Simulation summary

Mg3CdZn2As4 in P42mc, start: r²SCAN, carriers: electrons by G₀W₀@r2SCAN, with spin-orbit coupling where it matters, at 300 K → density-of-states mass of the electrons by G0W0 0.08 mₑ